crystal & space group & system & theory & remark & theoretical energy band gap [eV] \\
\hline
Ag₂CdHg₃Ga₂S₈ & P1, No. 1 & under 8 GPa pressure & DFT-PBEsol & - & 0.84 \\
C₁₀H₁₈Br₂N₄S₂Sn & P1̄, No. 2 & -2.4% uniaxial deformation along [010] & HISS & doubtful: the cells may differ in a second way, such as a distortion that only some of them made, so their differences needn't come from the stated change & 4.92 \\
CdIn2SiO6 & R-3 & - & DFT (r2SCAN) & - & 1.75 \\
Sc6Ru4FeCo & P4/mmm & +3% uniaxial strain along [100] & hybrid DFT (HSE06) & - & 0.00 \\
Ag₂Cr₃NbS₈ & R3̄m, No. 166 & magnetic ordering: UUD & hybrid DFT (HSE06) & doubtful & 0.23 \\
KOsOCl4 & C2/m & +0.8% uniaxial strain along [010] & r²SCAN+D3(BJ) & - & 0.00 \\
NbW₂S₈ & P3̄m1, No. 164 & - & HSE06+D3(BJ) & - & 0.00 \\
RbSrSb & P6₃/mmc, No. 194 & in the unit cell of KSrSb & hybrid DFT (HSE06) & - & 1.10 \\
B₆N₅Sb & Cm, No. 8 & - & DFT-PBEsol & - & 0.00 \\
Sc₅Pb₄ & C2/m, No. 12 & - & DFT-PBEsol & - & 0.00 \\
U₂PdC₂ & I4/mmm, No. 139 & - & DFT-PBEsol & - & 0.00 \\
CdLa2MnO6 & R-3 & - & DFT (r2SCAN) & - & 2.54 \\